With r2SCAN meta-GGA, we obtain for W₂RuPt₂Si₄ (space group P3m1) a compression modulus of 197 GPa.
With rVV10, we obtain for TaPt4Se8Te2 (space group P3m1) a volume of 23.3 A^3/atom.